DFT results

amorphous Si51B49 oxide | r2SCAN+rVV10 (remark: a learned potential made the glass; the cells have voids) | ⟨Z*⟩ of B: 2.23 e | ⟨Z*⟩ of O: -1.55 e | ⟨Z*⟩ of Si: 3.20 e
a-SiN (density 3.029 g/cm³) | r2SCAN+rVV10 (remark: a learned potential made the glass) | ⟨Z*⟩ of N: -2.78 e | ⟨Z*⟩ of Si: 2.78 e